Relaxed structures from a DFT study of Ge on Se's site in MgZnSe2 (P-4m2)

They can include metastable forms and reference structures, such as a clean host or a free molecule. Learned potentials proposed many of the starting structures, and made any amorphous part.

A periodic cell (GeMg24Se47Zn24, net moment 2 μB), relaxed in r2SCAN+rVV10:
96
Lattice="0 8.1612 11.6317 8.1612 -12.2419 0 8.1612 12.2419 0" pbc="T T T"
Mg 4.074 -4.076 0.001
Mg 8.162 -4.087 0.014
Mg 12.242 -4.085 0.002
Mg 4.091 0.004 0.011
Mg 8.151 0 0.004
Mg 4.099 4.081 0.007
Mg 8.152 4.086 -0.001
Mg 8.161 8.171 0.01
Se 4.087 -2.04 1.533
Se 8.165 -2.041 1.534
Se 12.242 -2.043 1.525
Se 4.183 2.045 1.513
Se 8.159 2.044 1.524
Se 12.133 2.041 1.495
Se 4.078 6.12 1.529
Se 8.155 6.126 1.53
Se 12.235 6.125 1.526
Se 8.162 -6.132 1.551
Se 8.168 10.212 1.552
Ge 8.179 -10.196 1.708
Zn 2.144 2.047 2.831
Zn 14.181 2.043 2.787
Zn 6.104 -6.135 2.924
Zn 10.213 -6.134 2.929
Zn 6.125 -2.035 2.917
Zn 10.205 -2.037 2.914
Zn 6.164 2.045 2.932
Zn 10.157 2.043 2.927
Zn 6.117 6.115 2.912
Zn 10.196 6.116 2.91
Zn 6.112 10.213 2.921
Zn 10.223 10.218 2.936
Se 6.115 -4.083 4.288
Se 10.199 -4.079 4.289
Se 2.075 0.016 4.295
Se 6.141 0.003 4.306
Se 10.198 0.002 4.299
Se 14.264 0.02 4.274
Se 2.065 4.074 4.296
Se 6.131 4.083 4.307
Se 10.19 4.082 4.3
Se 14.257 4.063 4.279
Se 6.119 8.16 4.284
Se 10.2 8.158 4.287
Mg 8.156 -8.166 5.779
Mg 8.157 -4.087 5.813
Mg 4.095 0.004 5.828
Mg 8.171 -0.007 5.836
Mg 12.247 0.001 5.814
Mg 4.087 4.094 5.829
Mg 8.162 4.09 5.835
Mg 12.236 4.08 5.815
Mg 4.08 8.163 5.813
Mg 8.158 8.167 5.813
Mg 12.237 8.158 5.817
Mg 8.164 12.264 5.775
Se 8.156 -6.13 7.335
Se 4.088 2.049 7.347
Se 12.239 2.042 7.343
Se 8.157 6.129 7.348
Se 12.236 6.117 7.346
Se 4.078 10.202 7.342
Se 8.156 10.222 7.318
Se 12.241 10.198 7.345
Se 8.156 14.293 7.321
Se 8.159 -2.053 7.352
Se 8.161 2.04 7.354
Se 4.083 6.134 7.355
Zn 6.116 -2.047 8.719
Zn 10.204 -2.041 8.718
Zn 6.118 2.043 8.732
Zn 10.208 2.039 8.728
Zn 2.035 6.122 8.72
Zn 6.123 6.126 8.734
Zn 10.196 6.117 8.726
Zn 14.28 6.113 8.716
Zn 6.125 10.21 8.712
Zn 10.189 10.209 8.71
Zn 6.127 14.29 8.709
Zn 10.19 14.296 8.703
Se 6.095 -0.01 10.107
Se 10.216 -0.007 10.11
Se 2.034 4.085 10.104
Se 6.124 4.08 10.114
Se 10.199 4.075 10.111
Se 14.285 4.082 10.108
Se 2.049 8.166 10.107
Se 6.117 8.171 10.1
Se 10.181 8.163 10.091
Se 14.259 8.157 10.105
Se 6.121 12.254 10.091
Se 10.181 12.257 10.084
Mg 8.152 0.055 11.584
Mg 12.207 8.155 11.63
Mg 12.205 12.249 11.628
Mg 8.148 20.353 11.589

A periodic cell (GeMg24Se47Zn24, charge +2), relaxed in r2SCAN+rVV10:
96
Lattice="0 8.1612 11.6317 8.1612 -12.2419 0 8.1612 12.2419 0" pbc="T T T"
Mg 4.123 -4.095 0.037
Mg 8.228 -4.071 0.035
Mg 12.274 -4.079 0.034
Mg 8.145 -0.021 0.005
Mg 8.128 4.063 0.017
Mg 8.213 8.134 0.048
Mg 4.082 0.021 0.102
Mg 4.074 4.054 0.087
Se 11.652 2.025 1.159
Se 8.002 2.019 1.537
Se 8.268 -6.167 1.562
Se 4.141 -2.057 1.56
Se 8.211 -2.045 1.558
Se 12.289 -2.028 1.567
Zn 13.895 2.045 1.609
Se 4.143 6.123 1.55
Se 8.21 6.098 1.553
Se 12.286 6.082 1.555
Se 8.269 10.236 1.564
Se 3.846 2.04 1.652
Zn 6.195 -6.144 2.874
Zn 6.176 -2.063 2.942
Zn 10.235 -2.044 2.941
Zn 5.974 2.029 2.939
Zn 6.177 6.126 2.937
Zn 10.234 6.108 2.935
Zn 6.204 10.216 2.879
Zn 10.328 -6.102 2.963
Zn 9.957 2.03 3.002
Zn 10.322 10.17 2.975
Ge 15.733 2.042 3.057
Zn 2.017 2.042 3.334
Se 14.488 3.969 4.221
Se 6.322 12.359 4.215
Se 6.164 -4.141 4.288
Se 10.238 -4.069 4.321
Se 6.153 -0.017 4.312
Se 10.253 0.002 4.313
Se 6.158 4.075 4.298
Se 10.254 4.058 4.312
Se 10.23 8.129 4.319
Se 6.164 8.203 4.275
Se 2.139 4.191 4.459
Se 10.29 12.131 4.454
Mg 8.189 -4.094 5.828
Mg 8.197 -0.004 5.83
Mg 12.343 0.084 5.764
Mg 8.191 4.033 5.826
Mg 12.344 3.987 5.758
Mg 8.177 8.133 5.828
Mg 12.284 8.119 5.818
Mg 4.134 8.177 5.815
Mg 4.191 -0.032 5.921
Mg 4.211 4.109 5.918
Mg 0.077 4.171 5.941
Mg 8.235 12.198 5.941
Se 8.168 -2.049 7.346
Se 12.294 6.041 7.292
Se 8.138 6.075 7.322
Se 4.139 10.258 7.275
Se 8.144 14.313 7.347
Se 8.183 -6.055 7.448
Se 4.11 2.041 7.392
Se 8.184 2.011 7.385
Se 12.307 2.039 7.36
Se 4.146 6.168 7.386
Se 8.125 10.144 7.374
Se 12.254 10.137 7.376
Zn 10.251 -2.014 8.626
Zn 10.2 6.036 8.628
Zn 6.134 -2.076 8.699
Zn 10.254 2.055 8.714
Zn 2.127 6.13 8.748
Zn 14.262 6.077 8.745
Zn 10.183 10.17 8.71
Zn 10.179 14.343 8.702
Zn 6.14 2.058 8.751
Zn 6.163 6.13 8.793
Zn 6.101 10.196 8.762
Zn 6.15 14.27 8.79
Se 10.1 8.072 9.993
Se 10.077 12.271 10.001
Se 6.054 -0.063 10.138
Se 10.276 -0.024 10.08
Se 2.081 4.103 10.139
Se 10.252 4.064 10.114
Se 2.13 8.228 10.086
Se 14.209 8.17 10.148
Se 6.079 12.227 10.149
Se 6.175 4.066 10.159
Se 6.085 8.172 10.159
Se 6.166 16.324 10.165
Mg 8.181 0.333 11.347
Mg 8.195 20.022 11.317
Mg 12.067 8.01 11.523
Mg 12.065 12.359 11.505

A periodic cell (GeMg24Se47Zn24, charge +4), relaxed in r2SCAN+rVV10 with forces of up to 0.12 eV/Å left:
96
Lattice="0 8.1612 11.6317 8.1612 -12.2419 0 8.1612 12.2419 0" pbc="T T T"
Mg 4.113 -4.104 0.027
Mg 12.267 -4.059 0.011
Mg 4.249 -0.142 0.022
Mg 8.196 -0.023 0.009
Mg 12.216 -0.034 0.039
Mg 12.225 4.117 0.034
Mg 4.262 4.218 0.005
Mg 8.149 -4.027 0.072
Mg 8.145 8.097 0.088
Ge 1.642 2.05 0.208
Se 3.902 2.047 1.404
Se 8.179 2.044 1.498
Se 12.184 2.044 1.502
Se 8.178 -6.124 1.57
Se 4.123 -2.086 1.575
Se 12.243 -2.051 1.552
Se 8.173 -2.012 1.573
Se 8.187 6.074 1.577
Se 12.222 6.119 1.558
Se 4.123 6.162 1.556
Se 8.175 10.187 1.594
Zn 6.078 -6.085 2.892
Zn 10.256 -6.07 2.891
Zn 6.164 -2.076 2.947
Zn 10.227 -2.039 2.945
Zn 10.17 2.049 2.938
Zn 6.167 6.162 2.928
Zn 10.254 10.128 2.921
Zn 6.081 10.171 2.926
Zn 10.208 6.102 2.973
Zn 6.498 2.044 3.164
Zn 13.771 2.05 3.247
Zn 2.51 2.042 3.402
Se 6.136 -4.104 4.317
Se 10.225 -4.088 4.305
Se 6.088 -0.006 4.315
Se 10.218 0.012 4.302
Se 10.19 4.046 4.323
Se 2.024 4.149 4.332
Se 6.087 4.1 4.301
Se 14.297 4.113 4.294
Se 10.21 8.143 4.322
Se 6.154 8.164 4.32
Se 6.155 12.235 4.298
Se 10.186 12.185 4.33
Mg 8.186 -4.104 5.798
Mg 8.179 -0.01 5.803
Mg 12.245 -0.014 5.814
Mg 8.145 4.092 5.835
Mg 12.237 4.103 5.825
Mg 12.248 8.14 5.828
Mg 4.102 8.151 5.797
Mg 4.072 -0.026 5.889
Mg 4.085 4.124 5.868
Mg 8.183 8.158 5.851
Mg 8.153 12.27 5.888
Mg 8.131 16.311 5.868
Se 8.155 -2.056 7.319
Se 12.291 2.033 7.345
Se 4.043 2.063 7.337
Se 4.17 10.19 7.319
Se 8.201 10.206 7.347
Se 8.127 -6.105 7.38
Se 8.133 2.017 7.361
Se 8.166 6.11 7.361
Se 12.208 6.106 7.358
Se 4.106 6.157 7.397
Se 12.242 10.17 7.352
Se 8.179 14.304 7.38
Zn 10.247 -2.044 8.476
Zn 10.221 2.439 8.456
Zn 2.034 5.737 8.502
Zn 6.115 -2.049 8.669
Zn 6.049 2.063 8.713
Zn 14.195 6.102 8.738
Zn 10.183 6.155 8.748
Zn 6.198 10.196 8.725
Zn 10.217 10.195 8.746
Zn 6.176 6.086 8.766
Zn 10.204 14.247 8.765
Zn 6.161 14.327 8.756
Se 6.047 -0.02 10.057
Se 6.144 4.055 10.138
Se 14.308 4.101 10.143
Se 6.186 8.156 10.09
Se 10.216 8.166 10.124
Se 14.212 8.184 10.081
Se 6.188 12.248 10.073
Se 10.227 12.224 10.118
Se 10.307 -0.152 10.161
Se 10.192 4.103 10.161
Se 2.13 8.315 10.176
Se 10.192 16.288 10.181
Mg 8.126 0.601 11.196
Mg 8.12 19.821 11.248
Mg 8.199 12.264 11.629

A periodic cell (GeMg24Se47Zn24, charge -1, net moment 1 μB), relaxed in r2SCAN+rVV10:
96
Lattice="0 8.1612 11.6317 8.1612 -12.2419 0 8.1612 12.2419 0" pbc="T T T"
Mg 4.072 -4.07 0.008
Mg 8.153 -4.133 0.036
Mg 12.236 -4.074 0.008
Mg 4.053 0.038 0.038
Mg 8.149 0.002 0.021
Mg 12.241 0.031 0.033
Mg 4.062 4.056 0.025
Mg 8.154 4.091 0
Mg 12.246 4.053 0.023
Mg 8.154 8.233 0.02
Se 8.15 -6.225 1.49
Se 8.157 -2.055 1.528
Se 4.071 -2.029 1.535
Se 12.244 -2.032 1.534
Se 8.159 2.051 1.528
Se 4.069 6.12 1.525
Se 8.155 6.149 1.505
Se 12.242 6.121 1.52
Se 8.156 10.311 1.496
Ge 8.165 -10.198 1.633
Se 12.215 2.045 1.569
Se 4.103 2.051 1.575
Zn 6.13 -6.157 2.909
Zn 10.173 -6.16 2.902
Zn 6.114 -2.035 2.914
Zn 10.202 -2.039 2.913
Zn 6.128 2.047 2.902
Zn 10.192 2.043 2.901
Zn 14.351 2.046 2.902
Zn 1.974 2.052 2.911
Zn 6.117 6.129 2.897
Zn 10.197 6.127 2.893
Zn 6.138 10.251 2.916
Zn 10.177 10.252 2.915
Se 6.115 -4.088 4.279
Se 10.191 -4.091 4.276
Se 2.078 -0.015 4.35
Se 6.13 0.004 4.3
Se 10.191 0.001 4.3
Se 6.129 4.095 4.291
Se 10.178 4.093 4.289
Se 14.232 4.109 4.346
Se 6.123 8.172 4.272
Se 10.182 8.171 4.268
Se 14.241 -0.016 4.35
Se 2.077 4.117 4.351
Mg 8.152 -8.163 5.795
Mg 8.153 -4.088 5.808
Mg 4.097 -0.004 5.843
Mg 8.16 -0.001 5.829
Mg 12.222 -0.006 5.843
Mg 4.101 4.106 5.835
Mg 8.153 4.106 5.828
Mg 12.205 4.1 5.833
Mg 4.079 8.162 5.794
Mg 8.153 8.178 5.814
Mg 12.223 8.16 5.794
Mg 8.159 12.244 5.801
Se 8.152 -6.123 7.339
Se 8.155 -2.049 7.342
Se 4.07 2.055 7.346
Se 8.159 2.054 7.343
Se 12.243 2.052 7.347
Se 12.199 6.138 7.349
Se 4.084 10.185 7.342
Se 12.224 10.184 7.341
Se 8.157 14.283 7.345
Se 4.101 6.143 7.351
Se 8.149 6.144 7.359
Se 8.154 10.206 7.354
Zn 6.098 -2.053 8.712
Zn 10.21 -2.048 8.715
Zn 6.107 2.057 8.716
Zn 10.208 2.054 8.72
Zn 2.042 6.12 8.705
Zn 14.26 6.112 8.699
Zn 6.119 10.2 8.736
Zn 10.191 10.201 8.736
Zn 6.125 14.282 8.732
Zn 10.19 14.286 8.734
Zn 6.118 6.142 8.757
Zn 10.181 6.137 8.755
Se 6.075 0.008 10.057
Se 10.232 0.009 10.063
Se 2.032 4.092 10.112
Se 6.122 4.086 10.121
Se 10.187 4.084 10.123
Se 14.277 4.088 10.111
Se 2.066 8.15 10.073
Se 14.229 8.143 10.068
Se 6.105 8.174 10.139
Se 10.192 8.172 10.134
Se 6.106 12.244 10.114
Se 10.203 12.246 10.114
Mg 8.143 -3.936 11.526
Mg 8.15 -0.143 11.52

A periodic cell (GeMg24Se47Zn24, charge +1, net moment 3 μB), relaxed in r2SCAN+rVV10:
96
Lattice="0 8.1612 11.6317 8.1612 -12.2419 0 8.1612 12.2419 0" pbc="T T T"
Mg 8.16 8.153 0.001
Se 8.164 -6.123 1.538
Se 4.089 -2.044 1.526
Se 8.161 -2.042 1.527
Se 12.234 -2.045 1.523
Se 4.122 2.042 1.512
Se 8.161 2.042 1.509
Se 12.212 2.044 1.504
Se 4.091 6.128 1.524
Se 8.16 6.124 1.528
Se 12.231 6.129 1.521
Se 8.163 10.208 1.54
Ge 8.17 -10.196 1.69
Zn 6.1 -6.092 2.887
Zn 10.223 -6.096 2.892
Zn 6.126 -2.043 2.905
Zn 10.196 -2.043 2.903
Zn 6.16 2.043 2.929
Zn 10.172 2.041 2.914
Zn 6.127 6.124 2.906
Zn 10.195 6.122 2.903
Zn 6.102 10.177 2.893
Zn 10.222 10.177 2.896
Zn 2.255 2.046 3.046
Zn 14.074 2.047 3.04
Se 6.119 -4.082 4.287
Se 10.202 -4.08 4.286
Se 2.036 -0.022 4.299
Se 6.121 -0.004 4.285
Se 10.206 -0.001 4.279
Se 14.285 -0.023 4.296
Se 2.038 4.112 4.305
Se 6.125 4.087 4.289
Se 10.204 4.081 4.282
Se 14.283 4.115 4.299
Se 6.125 8.162 4.286
Se 10.197 8.159 4.286
Mg 8.161 -4.075 5.807
Mg 4.104 -0.005 5.833
Mg 8.164 0.006 5.808
Mg 12.219 -0.004 5.833
Mg 4.108 4.094 5.839
Mg 8.165 4.081 5.819
Mg 12.215 4.091 5.836
Mg 8.16 8.15 5.818
Mg 4.083 8.159 5.809
Mg 12.236 8.157 5.81
Mg 8.158 12.248 5.851
Mg 8.157 16.324 5.854
Se 8.162 -6.105 7.347
Se 8.165 -2.036 7.329
Se 4.071 2.042 7.34
Se 8.164 2.036 7.342
Se 12.252 2.042 7.341
Se 8.161 6.116 7.344
Se 12.239 6.129 7.349
Se 4.094 10.193 7.336
Se 8.16 10.194 7.334
Se 12.231 10.193 7.337
Se 4.086 6.133 7.35
Se 8.16 14.287 7.353
Zn 6.12 -2.035 8.683
Zn 10.208 -2.037 8.686
Zn 6.119 2.052 8.706
Zn 10.207 2.052 8.709
Zn 2.047 6.112 8.716
Zn 6.129 6.117 8.728
Zn 10.195 6.114 8.725
Zn 14.278 6.111 8.716
Zn 6.128 10.2 8.721
Zn 10.195 10.2 8.719
Zn 6.121 14.285 8.731
Zn 10.201 14.288 8.729
Se 6.093 -0.008 10.084
Se 10.234 -0.007 10.086
Se 2.036 4.087 10.107
Se 6.121 4.073 10.105
Se 10.2 4.073 10.107
Se 14.285 4.086 10.107
Se 2.069 8.176 10.086
Se 6.126 8.162 10.099
Se 10.198 8.161 10.095
Se 14.258 8.178 10.083
Se 6.128 12.24 10.098
Se 10.196 12.241 10.094
Mg 8.163 0.132 11.508
Mg 8.163 20.279 11.514
Mg 4.08 4.084 11.622
Mg 8.16 4.092 11.628
Mg 12.241 4.081 11.623
Mg 4.102 8.141 11.628
Mg 12.222 8.138 11.622
Mg 8.162 8.155 11.626
Mg 4.104 12.267 11.628
Mg 8.162 12.253 11.627
Mg 12.22 12.269 11.621

A periodic cell (GeMg24Se47Zn24, charge +3, net moment 1 μB), relaxed in r2SCAN+rVV10:
96
Lattice="0 8.1612 11.6317 8.1612 -12.2419 0 8.1612 12.2419 0" pbc="T T T"
Mg 4.102 -4.104 0.049
Mg 12.267 -4.088 0.021
Mg 12.18 -0.054 0.018
Mg 8.17 -0.009 0.028
Mg 8.166 4.08 0.022
Mg 12.187 4.098 0.023
Mg 8.121 -4.037 0.073
Mg 4.255 -0.079 0.098
Mg 4.256 4.078 0.133
Mg 8.137 8.124 0.096
Ge 1.292 1.893 0.407
Se 8.254 2.036 1.531
Se 12.245 2.021 1.497
Se 8.144 -6.125 1.574
Se 4.117 -2.089 1.592
Se 12.22 -2.062 1.552
Se 8.156 -2.021 1.578
Se 4.422 1.995 1.562
Se 4.12 6.136 1.556
Se 8.153 6.085 1.579
Se 12.211 6.101 1.562
Se 8.137 10.195 1.613
Zn 6.064 -6.1 2.92
Zn 10.25 -6.109 2.892
Zn 10.193 -2.053 2.938
Zn 10.225 2.047 2.94
Zn 6.054 10.144 2.943
Zn 10.241 10.166 2.939
Zn 6.148 -2.06 2.983
Zn 2.482 2.011 2.974
Zn 6.146 6.129 2.971
Zn 10.18 6.11 2.952
Zn 6.371 2.016 3.052
Zn 13.798 2.011 3.277
Se 2.031 0.014 4.242
Se 2.028 4.044 4.208
Se 6.118 -4.112 4.334
Se 10.2 -4.105 4.3
Se 10.235 -0.006 4.304
Se 6.128 4.08 4.342
Se 10.209 4.059 4.326
Se 14.314 4.088 4.309
Se 10.176 8.148 4.312
Se 6.125 12.193 4.347
Se 6.167 -0.03 4.37
Se 6.104 8.149 4.351
Mg 8.171 -4.115 5.816
Mg 4.074 0.01 5.809
Mg 8.223 -0.042 5.842
Mg 0.041 4.045 5.833
Mg 4.054 4.106 5.807
Mg 8.159 4.071 5.841
Mg 12.247 4.072 5.83
Mg 12.217 8.135 5.819
Mg 4.052 8.151 5.845
Mg 8.194 12.268 5.849
Mg 12.216 -0.055 5.872
Mg 8.154 8.152 5.853
Se 4.012 2.065 7.316
Se 12.193 6.092 7.342
Se 8.162 10.21 7.336
Se 12.193 10.198 7.295
Se 8.159 -6.138 7.375
Se 8.166 -2.085 7.371
Se 8.128 2.002 7.383
Se 12.268 2.016 7.377
Se 4.065 6.126 7.4
Se 8.162 6.101 7.363
Se 4.095 10.166 7.406
Se 8.158 14.287 7.374
Zn 10.195 2.513 8.447
Zn 10.2 -2.184 8.647
Zn 6.064 -2.065 8.634
Zn 6.01 2.089 8.697
Zn 2.032 5.84 8.655
Zn 14.217 6.052 8.688
Zn 10.178 6.178 8.749
Zn 10.191 10.207 8.715
Zn 6.15 6.098 8.751
Zn 6.17 10.195 8.757
Zn 10.185 14.246 8.76
Zn 6.155 14.299 8.781
Se 5.968 -0.018 10.004
Se 14.126 8.141 10.005
Se 6.12 4.063 10.133
Se 14.301 4.089 10.142
Se 6.161 8.143 10.099
Se 10.177 8.186 10.115
Se 6.141 12.241 10.107
Se 10.182 12.22 10.116
Se 10.183 4.129 10.184
Se 10.186 16.261 10.207
Se 2.068 8.185 10.321
Se 10.2 -0.391 10.454
Mg 7.995 0.503 11.27
Mg 16.104 7.76 11.4

A periodic cell (GeMg12Se23Zn12, net moment 2 μB), relaxed in r2SCAN+rVV10:
48
Lattice="-4.0806 -8.1612 -5.8158 4.0806 -8.1612 5.8158 -8.1612 4.0806 5.8158" pbc="T T T"
Zn -2.082 -10.165 -2.945
Zn -6.031 -6.109 -2.707
Zn -2.122 -6.104 -2.727
Se -2.095 -12.231 -1.608
Se -2.045 -8.201 -1.465
Se -2.044 -4.013 -1.466
Se -6.136 -8.2 -1.433
Se -6.142 -4.024 -1.418
Mg -4.047 -12.276 0.024
Mg 0.01 -8.21 0.031
Mg 0.003 -4.025 0.035
Mg -4.078 -8.177 0.053
Mg -8.21 -4.039 0.067
Mg -4.077 -4.042 0.057
Se -0.001 -10.316 1.477
Se -4.038 -10.231 1.534
Se -8.171 -6.106 1.54
Se -4.061 -6.11 1.535
Se -0.027 -6.121 1.489
Se -0.036 -1.923 1.488
Ge -0.018 -14.287 1.572
Se -8.254 -2.017 1.61
Se -4.108 -2.017 1.584
Zn -6.09 -10.213 2.883
Zn -2.004 -10.214 2.923
Zn -6.108 -6.101 2.897
Zn -2.029 -6.129 2.931
Zn 2.01 -6.127 2.866
Zn -6.167 -2.035 2.945
Zn -2.038 -2.027 2.927
Se -6.073 -12.262 4.242
Se -6.064 -8.161 4.239
Se 1.976 -8.184 4.206
Se -2.016 -8.172 4.312
Se -6.124 -4.084 4.31
Se -2.008 -4.08 4.302
Se -6.133 0.013 4.311
Mg -8.169 -8.227 5.629
Mg -4.073 -8.189 5.83
Mg 0.028 -8.162 5.846
Mg -4.06 -4.084 5.808
Mg -4.113 -0.002 5.862
Se -4.038 -6.131 7.326
Se 0.123 -6.135 7.388
Se -4.077 -2.058 7.35
Zn -6.116 -6.148 8.658
Zn -1.975 -6.147 8.694
Mg -4.1 -4.018 11.442

A periodic cell (GeMg12Se23Zn12, charge +2), relaxed in r2SCAN+rVV10:
48
Lattice="-4.0806 -8.1612 -5.8158 4.0806 -8.1612 5.8158 -8.1612 4.0806 5.8158" pbc="T T T"
Zn -6.468 -6.174 -3.263
Zn -1.982 -5.835 -2.636
Se -2.175 -12.18 -1.721
Se -6.065 -8.035 -1.715
Se -5.915 -4.147 -1.599
Se -1.998 -8.068 -1.516
Se -1.799 -3.848 -1.223
Mg -8.062 -8.115 -0.101
Mg -4.082 -8.126 -0.08
Mg -8.119 -4.071 0.051
Mg -3.948 -4.043 0.119
Se -4.065 -10.204 1.419
Se -0.003 -6.269 1.542
Se -8.111 -6.125 1.495
Se -4.082 -6.148 1.499
Se 0.044 -10.636 1.643
Se -8.255 -2.015 1.571
Se -4.174 -1.992 1.555
Se 0.029 -1.932 1.579
Ge -0.18 -13.28 2.353
Zn -6.092 -10.194 2.801
Zn -2.135 -10.211 2.886
Zn -6.088 -6.131 2.886
Zn -2.068 -6.147 2.885
Zn -10.137 -5.953 2.852
Zn -2.103 -1.995 2.853
Zn -6.211 -2.043 2.951
Se -5.993 -12.214 4.225
Se -2.095 -8.21 4.237
Se 2.014 -8.072 4.249
Se -2.093 -4.057 4.173
Se -6.088 -8.213 4.252
Se -6.141 -4.125 4.291
Se -6.087 0.011 4.307
Mg -8.277 -8.063 5.396
Mg -0.06 -8.231 5.736
Mg -0.074 -4.044 5.685
Mg -4.086 -8.162 5.844
Mg -8.143 -4.197 5.819
Mg -4.072 -4.064 5.764
Mg -7.933 -0.022 6.051
Se -0.277 -6.119 7.128
Se -4.117 -6.087 7.325
Se -4.034 -2.001 7.255
Zn -6.071 -2.013 8.597
Zn -2.118 -6.15 8.73
Zn -6.021 -6.104 8.809
Mg -4.036 -4.496 11.26

A periodic cell (GeMg12Se23Zn12, charge +4), relaxed in r2SCAN+rVV10 with forces of up to 0.10 eV/Å left:
48
Lattice="-4.0806 -8.1612 -5.8158 4.0806 -8.1612 5.8158 -8.1612 4.0806 5.8158" pbc="T T T"
Ge -4.079 -7.618 -3.294
Zn -6.703 -5.963 -2.599
Se -2.084 -12.227 -1.619
Se -5.979 -8.129 -1.632
Se -2.141 -8.067 -1.647
Se -6.048 -4.012 -1.496
Se -1.967 -3.885 -1.449
Mg -4.073 -12.159 -0.041
Mg -8.1 -3.993 0.043
Mg 0.081 -8.161 0.139
Mg -8.174 -8.109 0.052
Mg -4.035 -4.072 0.06
Mg -4.06 -8.095 0.18
Se -0.067 -10.289 1.51
Se -4.061 -10.192 1.51
Se -8.038 -6.054 1.5
Se -0.022 -6.079 1.539
Se -4.098 -2.003 1.519
Se -8.052 -1.93 1.503
Se -4.04 -6.053 1.585
Se 0.015 -1.846 1.583
Zn -6.106 -10.142 2.846
Zn -10.012 -6.188 2.825
Zn -2.092 -10.147 2.916
Zn -2.174 -2.189 2.889
Zn -6.05 -6.068 2.962
Zn -2.026 -6.117 2.962
Zn -6.064 -1.968 2.96
Zn -9.547 -1.81 3.277
Se -5.962 -12.165 4.23
Se 1.976 -8.091 4.183
Se -2.02 -8.15 4.283
Se -6.032 -8.149 4.262
Se -2.041 -4.08 4.31
Se -6.188 -4.016 4.299
Se -6.056 0.136 4.277
Mg -8.145 -7.882 5.485
Mg 0.011 -8.195 5.765
Mg -4.026 -8.035 5.816
Mg -4.113 -4.03 5.781
Mg -8.049 -0.046 5.832
Se 0.016 -6.104 7.207
Se -4.031 -1.996 7.291
Se -4.068 -6.026 7.357
Zn -6.167 -6.026 8.588
Zn -1.971 -6.022 8.618
Zn -6.066 -2.004 8.602
Mg -4.045 -4.824 10.851

A periodic cell (GeMg12Se23Zn12, charge +4), relaxed in r2SCAN+rVV10:
48
Lattice="-4.0806 -8.1612 -5.8158 4.0806 -8.1612 5.8158 -8.1612 4.0806 5.8158" pbc="T T T"
Ge -4.063 -7.628 -3.263
Zn -6.754 -5.953 -2.6
Se -2.097 -12.234 -1.603
Se -5.987 -8.115 -1.648
Se -2.139 -8.101 -1.635
Se -6.077 -4.01 -1.503
Se -2.007 -3.915 -1.47
Mg -4.1 -12.171 -0.038
Mg -4.062 -4.091 0.049
Mg -8.121 -4.002 0.044
Mg -8.19 -8.135 0.055
Mg -4.076 -8.108 0.179
Mg 0.076 -8.136 0.158
Se -0.086 -10.264 1.523
Se -4.085 -10.2 1.51
Se -8.057 -6.073 1.49
Se -0.038 -6.037 1.53
Se -4.119 -2.021 1.504
Se -8.071 -1.944 1.502
Se -4.062 -6.065 1.58
Se -0.004 -1.853 1.587
Zn -10.029 -6.213 2.816
Zn -6.124 -10.157 2.852
Zn -2.119 -10.139 2.916
Zn -2.201 -2.179 2.883
Zn -6.07 -6.088 2.956
Zn -2.045 -6.108 2.952
Zn -6.079 -1.997 2.955
Zn -9.58 -1.839 3.268
Se -5.983 -12.189 4.228
Se 1.943 -8.098 4.177
Se -6.056 -8.165 4.263
Se -2.042 -8.14 4.276
Se -2.062 -4.073 4.304
Se -6.206 -4.038 4.298
Se -6.053 0.104 4.262
Mg -8.158 -7.839 5.49
Mg -0.019 -8.2 5.768
Mg -4.048 -8.052 5.81
Mg -4.129 -4.043 5.779
Mg -8.069 -0.018 5.785
Se -0.034 -6.11 7.212
Se -4.099 -6.044 7.342
Se -4.052 -2.014 7.301
Zn -2.032 -6.052 8.625
Zn -6.171 -6.046 8.597
Zn -6.093 -1.999 8.606
Mg -4.075 -4.649 10.966

A periodic cell (GeMg12Se23Zn12, charge +4), relaxed in r2SCAN+rVV10 with forces of up to 0.10 eV/Å left:
48
Lattice="-4.0806 -8.1612 -5.8158 4.0806 -8.1612 5.8158 -8.1612 4.0806 5.8158" pbc="T T T"
Zn -6.575 -6.108 -2.483
Se -6.089 -8.185 -1.51
Se -6.068 -4.044 -1.499
Se -2.143 -12.388 -1.43
Se -1.976 -8.226 -1.392
Se -1.978 -4.095 -1.445
Mg -8.126 -8.21 0.044
Mg -4.055 -4.123 0.047
Mg -4.09 -8.119 0.053
Mg -8.056 -4.131 0.104
Ge -1.613 -14.22 0.247
Mg 0.078 -8.098 0.198
Se -8.101 -2.054 1.54
Se -4.088 -10.151 1.551
Se -0.023 -10.239 1.596
Se -8.077 -6.195 1.614
Se -4.037 -6.119 1.555
Se -0.034 -6.042 1.584
Se -4.078 -2.092 1.55
Se -0.009 -1.982 1.581
Zn -10.161 -5.773 2.665
Zn -6.109 -10.202 2.903
Zn -2.114 -10.181 2.935
Zn -6.077 -2.119 2.942
Zn -2.105 -2.049 2.929
Zn -5.966 -6.173 2.977
Zn -2.056 -6.114 2.965
Zn -9.637 -2.091 3.315
Se -5.927 -12.274 4.251
Se -6.065 -8.231 4.336
Se -2.052 -8.163 4.282
Se -6.176 -4.139 4.34
Se -2.098 -4.064 4.279
Se -6.056 -0.043 4.297
Se 2.017 -7.996 4.389
Mg -8.153 -7.24 5.156
Mg -8.031 3.663 5.475
Mg -0.11 -8.3 5.829
Mg -4.037 -8.165 5.847
Mg -4.114 -4.059 5.795
Mg -0.182 -3.943 5.85
Mg -8.053 0.031 5.876
Se 0.099 -6.123 7.232
Se -4.027 -6.097 7.343
Se -4.041 -2.074 7.367
Zn -6.079 -6.533 8.456
Zn -6.107 -2.041 8.545
Zn -2.131 -6.184 8.834
